First-principles data

## HCOO adsorbed on the Mo(110) surface precovered with 5.3 × 10^14 I atoms/cm², 1.12 nm² cell
optB88-vdW//rev-vdW-DF2 results
remark: the same calculation in rev-vdW-DF2 missed its lab check on clean surfaces
ΔEf (vs. H₂O(g), CH₄(g), H₂(g)): 0.48 eV
change in adsorption energy relative to the clean surface (positive = weaker binding): 0.74 eV

## cubic elemental tantalum in Im-3m, #229, Ni_Ta at the 1/2⟨111⟩ edge dislocation, Burgers vector 1/2⟨111⟩, line along ⟨112⟩, glide plane (110), one defect per 8.0 Å of line
DFT-PBEsol results
dNN(Ni) in the bulk: 2.79 Å
Löwdin atomic charge on Ni (bulk): 0.50 e

## wurtzite beryllium monoxide, Hᵢ, net spin 0 μB at charge +1 and 1 μB at charge 0, in a metastable form at charge 0
DD-r²SCAN results
remark: one charge is never the lowest (negative U)
offset ΔQ of the potential energy curve minima for charge states +1 and 0: 2.01 amu^½ Å
maximum displacement of any atom between the q = +1 and q = 0 geometries: 0.40 Å

## zinc blende gallium monophosphide, Ta_{Ga}, in its lowest form at each charge
DD-r²SCAN results
remark: not checked against measurements
(+/0) defect level above the top of the valence band: 0.77 eV
shift per unit pressure of the (+1/0) defect level measured from the valence band edge, ET − EV: -8 meV/GPa
pressure dependence of the (+1/0) level depth below EC, d(EC − ET)/dP: -10 meV/GPa

## gas-phase dissociative ionization e⁻ + Bi(NMe2)3 → Bi(NMe2)2 + NMe2⁺ (rearranged) + 2 e⁻
PBE0-D3(BJ)//ωB97X-D3(BJ) results
remark: not checked against measurements
Eth (thermochemical, 0 K): 7.73 eV

## low quartz (silicon(IV) oxide), Hf_{Si}-F_{O} associate, net spin 1 μB at charge 0 and 0 μB at charge -1, in a metastable form at charge -1
DFT-HSE06 results
remark: it has rearranged away from the named sites; one charge is never the lowest (negative U); such energies were too low in their lab check
vertical transition energy for radiative electron capture, initial charge state 0: 1.14 eV
vertical photoionization energy for electron emission from charge state -1: 5.01 eV
photon energy of vertical emission on hole capture at charge -1, if radiative: 2.81 eV
vertical valence-band-to-defect transition energy, initial charge 0: 6.69 eV

## beta-Ga2O3 in C2/m, Be on Ga's site next to a vacancy of O, charge 0, spin 1/2, on the Ga site with 4 O at a mean 1.84 Å and the O site with 3 Ga at a mean 1.91 Å, about Cs symmetry, nucleus: Ga with 4 O at 1.83 to 1.86 Å, 3.31 Å from the atom with the most spin, mean of 2 alike
DFT-HSE06 results
remark: this charge is never the stable one; the isotropic part lacks core polarization
isotropic hyperfine parameter a(⁶⁹Ga): 76.6 MHz
axial hyperfine coupling constant b of ⁶⁹Ga (with A∥ = a + 2b): 1.72 MHz

## single Bi atom adsorbed at an A-type, square-microfaceted step of Pt(111)
transition-state theory on r²SCAN+rVV10 with PBEsol's prefactor results
remark: this method missed its lab check on barriers; the slab's magnetism may be an artefact
intralayer hop rate per path on the terrace, 25 °C: 1.2e+08 s⁻¹
intralayer hop rate per path on the terrace, 100 °C: 8.2e+08 s⁻¹
intralayer hop rate per path on the terrace, 250 °C: 7.3e+09 s⁻¹
intralayer hop rate per path on the terrace, 400 °C: 2.4e+10 s⁻¹